According to r2SCAN, orthorhombic ZrScTe<sub>3</sub> in Imm2 has a spin polarisation of the current, negative for the minority spin of 0.00 %, a lowest plasma frequency of any direction of 2.08 eV, a highest plasma frequency of any direction of 3.69 eV, a resistivity times mean free path of 25.5 10⁻¹⁶ Ω m², a resistivity times mean free path, along the best axis of 17.7 10⁻¹⁶ Ω m² and a resistivity times mean free path, along the worst axis of 49.4 10⁻¹⁶ Ω m². According to r2SCAN+rVV10, trigonal GeSb<sub>2</sub> in P-3m1 has a spin polarisation of the current, negative for the minority spin of 0.00 %, a root-mean-square Fermi velocity of 16.12 10⁵ m/s, a lowest plasma frequency of any direction of 10.81 eV, a resistivity times mean free path of 6.9 10⁻¹⁶ Ω m², a resistivity times mean free path, along the best axis of 6.9 10⁻¹⁶ Ω m² and a resistivity times mean free path, along the worst axis of 6.9 10⁻¹⁶ Ω m². At the r2SCAN+rVV10 level, Nd2Bi in I4/mmm shows a spin polarisation of the current, negative for the minority spin of 32 %, a root-mean-square Fermi velocity of 3.53 10⁵ m/s, a lowest plasma frequency of any direction of 1.91 eV, a resistivity times mean free path of 23.9 10⁻¹⁶ Ω m², a resistivity times mean free path, along the best axis of 19.7 10⁻¹⁶ Ω m² and a resistivity times mean free path, along the worst axis of 42.2 10⁻¹⁶ Ω m². At the r2SCAN level, Mg2SnN in Pbcm shows a spin polarisation of the current, negative for the minority spin of 0.00 %, a lowest plasma frequency of any direction of 1.58 eV, a highest plasma frequency of any direction of 6.85 eV, a resistivity times mean free path of 20.1 10⁻¹⁶ Ω m², a resistivity times mean free path, along the best axis of 12.3 10⁻¹⁶ Ω m² and a resistivity times mean free path, along the worst axis of 98.0 10⁻¹⁶ Ω m². According to r2SCAN, cubic Ni<sub>2</sub>Y in Fd-3m has a spin polarisation of the current, negative for the minority spin of 0.00 %, a lowest plasma frequency of any direction of 2.97 eV, a highest plasma frequency of any direction of 2.97 eV, a resistivity times mean free path of 22.4 10⁻¹⁶ Ω m², a resistivity times mean free path, along the best axis of 22.4 10⁻¹⁶ Ω m² and a resistivity times mean free path, along the worst axis of 22.4 10⁻¹⁶ Ω m². At the r2SCAN level, hexagonal BeMgSi in P6<sub>3</sub>/mmc shows a spin polarisation of the current, negative for the minority spin of 0.00 %, a lowest plasma frequency of any direction of 2.71 eV, a highest plasma frequency of any direction of 4.14 eV, a resistivity times mean free path of 34.9 10⁻¹⁶ Ω m², a resistivity times mean free path, along the best axis of 24.2 10⁻¹⁶ Ω m² and a resistivity times mean free path, along the worst axis of 44.8 10⁻¹⁶ Ω m². According to r2SCAN, tetragonal BiO<sub>2</sub>F in P4/mmm has a spin polarisation of the current, negative for the minority spin of -4 %, a lowest plasma frequency of any direction of 1.57 eV, a highest plasma frequency of any direction of 3.85 eV, a resistivity times mean free path of 31.9 10⁻¹⁶ Ω m², a resistivity times mean free path, along the best axis of 22.6 10⁻¹⁶ Ω m² and a resistivity times mean free path, along the worst axis of 177.3 10⁻¹⁶ Ω m². According to r2SCAN, tetragonal Ga<sub>3</sub>Li<sub>3</sub>Ge in P-4m2 has a spin polarisation of the current, negative for the minority spin of 0.00 %, a lowest plasma frequency of any direction of 1.73 eV, a highest plasma frequency of any direction of 1.74 eV, a resistivity times mean free path of 106.7 10⁻¹⁶ Ω m², a resistivity times mean free path, along the best axis of 100.4 10⁻¹⁶ Ω m² and a resistivity times mean free path, along the worst axis of 110.1 10⁻¹⁶ Ω m².